Calculated properties

ZrAl$_{2}$ZnN$_{4}$ (Pm), at 9 GPa
functional: PBEsol
atomic volume: 11.4 Å^3/atom

CdGeSe$_{2}$ (I4/mcm)
functional: rev-vdW-DF2
atomic volume: 22.8 Å^3/atom